Computed values

Calculations on CuScBiCrO6 (Cm) with HSE06 (remark: doubtful: the cell and its end members may not have kept one structure) yield a mixing enthalpy with respect to C2/m CuBi$_{2}$CrO$_{6}$ and C2/m CuSc$_{2}$CrO$_{6}$ of 20.28 meV atom⁻¹.